PET-MAD-S 1.6 (machine-learned potential) gives ordered Zn$_{0.25}$Cd$_{0.5}$Hg$_{0.25}$Se (Cm) a transverse elastic wave velocity in the polycrystal of 1.674 km s⁻¹ and a Debye temperature from elastic wave velocities of 185.7 K.
GGA-PBEsol gives the strontium silver oxide SrAgO$_2$ (C2/m) (remark: doubtful) a static relative permittivity of 19.1.
GGA-PBEsol gives the calcium iridium carbide CaIr$_2$C$_2$ (Fddd) a softest optical mode frequency at q = 0 (negative if unstable) of 66.75 cm⁻¹.
r²SCAN predicts that ordered Cd$_{0.5}$Mg$_{0.5}$S$_{0.5}$Se$_{0.5}$ (Cm) has a m$_e$* of 0.20 m₀.
GGA-PBEsol predicts that the vanadium ruthenium silicide V$_5$RuSi$_2$ (P$\bar{4}$m2) has an electrical resistivity at 300 K of 45.4 μΩ·cm.
r2SCAN+rVV10 predicts that the rubidium cadmium oxide Rb$_2$CdO$_2$ (I4/mmm) has an atomic volume of 23.8 Å³ per atom.
r²SCAN gives ordered Ga$_{0.75}$Al$_{0.25}$P (P$\bar{4}$m2) an atomic volume of 20.3 Å³ per atom.
r2SCAN+rVV10 gives barium aluminum tantalate (Fm$\bar{3}$m) a m$_e$* of 0.91 m₀.
PET-MAD-S 1.6 (machine-learned potential) predicts that the strontium gold arsenide Sr$_2$AuAs (Fm$\bar{3}$m) has an atomic volume of 27.5 Å³ per atom.
PET-OMat-S (machine-learned potential) gives intermetallic NbW$_2$ (Cmme) an atomic volume of 16.8 Å³ per atom.
PET-OMat-S (machine-learned potential) predicts that LaCoCu2 (R3m) (remark: without LO-TO splitting) has a highest optical phonon frequency at Γ of 240 cm⁻¹.
HSE gives strontium selenide (R3m) (lattice parameters set to SrS values) a theoretical lowest direct bandgap of 3.652 eV. In the lab, unstrained SrSe (NaCl type, Fm-3m) shows a smallest direct gap of 4.47 eV (single crystal, 2 K, direct gap at X point).